Computed values

| formula | system | method | formation energy [eV] |
|---|---|---|---|
| elpasolite BiNaCs2Cl6 | neutral vacancy on the Cl sublattice (VCl), 30-atom cell, chemical potentials of the pure elements | DFT-r2SCAN | 3.15 |